DFT results

* gas-phase dissociative ionization e⁻ + CuH(vtms) → CuH⁺ + SiMe3(vinyl) + 2 e⁻, vtms: vinyltrimethylsilane: B2GP-PLYP-D3(BJ)//ωB97X-D3(BJ) (remark: not checked against measurements) thermochemical threshold energy at 0 K 11.36 eV
* the gas-phase ion-pair formation e⁻ + WFCl2 → WFCl⁺ + Cl⁻ + e⁻: PBE0-D3(BJ)//ωB97X-D3(BJ) (remark: not checked against measurements) thermochemical threshold energy at 0 K 9.01 eV
* gas-phase dissociative ionization e⁻ + GaMe2I → GaMe2 + I⁺ + 2 e⁻: r2SCAN-D4//ωB97X-D3(BJ) (remark: not checked against measurements) thermochemical threshold energy at 0 K 13.80 eV
* O⁻ formation from gaseous MoO2Cl(NH2) by electron-induced ion-pair dissociation, leaving MoOCl(NH2)⁺: ωB97M-V//ωB97X-D3(BJ) (remark: not checked against measurements) thermochemical threshold energy at 0 K 12.87 eV
* gas-phase ion-pair formation e⁻ + Ti(OtBu) → Ti⁺ + OtBu⁻ + e⁻: ωB97M-V//ωB97X-D3(BJ) (remark: not checked against measurements; unsure, as CCSD(T) disagrees; a ground state's spin is unsure) thermochemical threshold energy at 0 K 8.81 eV
* dissociative electron attachment to gas-phase Sb(OH) giving Sb⁻ + OH: r2SCAN-D4//ωB97X-D3(BJ) (remark: not checked against measurements) thermochemical threshold energy at 0 K 1.96 eV
* gas-phase ion-pair formation e⁻ + Mo(O)Me → MoMe⁺ + O⁻ + e⁻: ωB97M-V//ωB97X-D3(BJ) (remark: not checked against measurements; unsure, as CCSD(T) disagrees) thermochemical threshold energy at 0 K 11.66 eV
* the gas-phase ion-pair formation e⁻ + AlCl(NH3) → Al(NH3)⁺ + Cl⁻ + e⁻: CCSD(T)//ωB97X-D3(BJ) (remark: not checked against measurements) thermochemical threshold energy at 0 K 6.56 eV
* the gas-phase dissociative ionization e⁻ + VH2 → VH⁺ + H + 2 e⁻: r2SCAN-D4//ωB97X-D3(BJ) (remark: not checked against measurements) thermochemical threshold energy at 0 K 9.65 eV
* appearance of Sb⁺ from gas-phase SbBr under electron impact (co-products: Br + 2 e⁻): B2GP-PLYP-D3(BJ)//ωB97X-D3(BJ) (remark: not checked against measurements; an atom's spin-orbit lowering may be too small) thermochemical threshold energy at 0 K 11.22 eV
* gas-phase dissociative electron attachment e⁻ + Ta(NtBu)(NH2)2 → Ta(NH2)2 + NtBu⁻: r2SCAN-D4//ωB97X-D3(BJ) (remark: not checked against measurements) thermochemical threshold energy at 0 K 5.73 eV
* gas-phase ion-pair formation e⁻ + SiMe3(Me-amd) → SiMe2(Me-amd)⁺ + CH3⁻ + e⁻, Me-amd: N,N'-dimethylacetamidinato: B2GP-PLYP-D3(BJ)//ωB97X-D3(BJ) (remark: not checked against measurements) thermochemical threshold energy at 0 K 7.53 eV
* electron-induced cleavage of a free Ru(C2H4)(CO)4 molecule into neutral Ru(C2H4)(CO)3, the CO⁺ fragment ion and 2 outgoing electrons: B2GP-PLYP-D3(BJ)//ωB97X-D3(BJ) (remark: not checked against measurements) thermochemical threshold energy at 0 K 15.50 eV
* the gas-phase dissociative electron attachment e⁻ + Ti(MeCp)I3 → TiI3 + MeCp⁻: r2SCAN-D4//ωB97X-D3(BJ) (remark: not checked against measurements) thermochemical threshold energy at 0 K 1.79 eV
* gas-phase dissociative electron attachment e⁻ + Rh(CNMe) → Rh⁻ + CNMe, CNMe: methyl isocyanide: ωB97M-V//ωB97X-D3(BJ) (remark: not checked against measurements; an atom's spin-orbit lowering may be too small) thermochemical threshold energy at 0 K 1.11 eV
* the gas-phase dissociative electron attachment e⁻ + TaF5(thf) → TaF4(thf)⁻ (as loosely held pieces) + F, thf: tetrahydrofuran: r2SCAN-D4//ωB97X-D3(BJ) (remark: not checked against measurements) thermochemical threshold energy at 0 K 5.39 eV